Computed values

Q: What does GGA-PBEsol give for Ge1 K3 Se3 in C2/m, #12 ((010) biaxial strain, ε∥ = -3.6%, ε⊥ = 0)?
A: The lowest zone-center optical phonon frequency (negative if imaginary) is 50.89 1/cm, the average high-frequency dielectric constant is 4.789 and the static refractive index n(0) averaged over directions is 2.188.

Task: estimate the r²SCAN result for ordered Hf0.5Zr0.5GeO4 in I-4m2, #119 ((100) biaxial strain, ε = +1.5%).
Answer: lowest zone-center optical phonon frequency (negative if imaginary) 129.3 1/cm, average high-frequency dielectric constant 4.114 and static refractive index n(0) averaged over directions 2.028

Q: What does GGA-PBEsol give for β-Sn in I41/amd (+1% biaxial strain in the (110) plane)?
A: The lowest zone-center optical phonon frequency (negative if imaginary) is 44.59 1/cm.

Task: estimate the r2SCAN+D3(BJ) result for RbKLi2Se2 in P4mm (+3% biaxial strain in the (110) plane).
Answer: lowest zone-center optical phonon frequency (negative if imaginary) 70.99 1/cm, average high-frequency dielectric constant 3.720 and static refractive index n(0) averaged over directions 1.929

Q: What does r²SCAN give for Ag2 Hf1 Te4 Zn1 in I-4, #82?
A: The lowest zone-center optical phonon frequency (negative if imaginary) is 29.23 1/cm.

Task: estimate the rVV10 result for Se2 Sn1 in R-3m, #166 (at p = 4.5 GPa).
Answer: lowest zone-center optical phonon frequency (negative if imaginary) 102.3 1/cm

Task: estimate the PET-OMat-S (machine-learned potential) result for Co1 Cu2 Ru2 in Immm, #71.
Answer: lowest zone-center optical phonon frequency (negative if imaginary) 106.6 1/cm

Q: What does GGA-PBEsol give for Cs2MgH4 in I4/mmm (-1.6% uniaxial strain along [100])?
A: The lowest zone-center optical phonon frequency (negative if imaginary) is 62.65 1/cm.

Q: What does GGA-PBEsol give for La1 O4 Sr1 in Cm, #8 ((100) biaxial strain, ε = +1.5%)?
A: The lowest zone-center optical phonon frequency (negative if imaginary) is 98.97 1/cm.

Q: What does PET-OMAD-S (machine-learned potential) give for MoRu3Al2 in P4/mmm?
A: The lowest zone-center optical phonon frequency (negative if imaginary) is 121.5 1/cm.

Q: What does MACE-MPA-0 (machine-learned potential) give for In1 Ni1 Sc2 in P4/mmm, #123?
A: The lowest zone-center optical phonon frequency (negative if imaginary) is 94.87 1/cm.

Task: estimate the HSE result for γ′-Ni3Al in Pm-3m (-1% uniaxial strain along [001]).
Answer: lowest zone-center optical phonon frequency (negative if imaginary) 214.6 1/cm

Q: What does r²SCAN give for CsCl-type MnPd ((001) biaxial strain, ε = +2.4%) (remark: not the ground state)?
A: The lowest zone-center optical phonon frequency (negative if imaginary) is 192.4 1/cm.

Task: estimate the GGA-PBEsol result for TiNbRu3Ga in Amm2 (+3% uniaxial strain along [001], other dimensions held).
Answer: lowest zone-center optical phonon frequency (negative if imaginary) 115.5 1/cm

Task: estimate the r²SCAN result for Au1 Ni1 Pd1 Sn2 in P3m1, #156.
Answer: lowest zone-center optical phonon frequency (negative if imaginary) 57.22 1/cm

Q: What does HSE03 give for As1 Ba2 in I4/mmm, #139 ((100) biaxial strain, ε = -1.5%)?
A: The lowest zone-center optical phonon frequency (negative if imaginary) is -32.07 1/cm.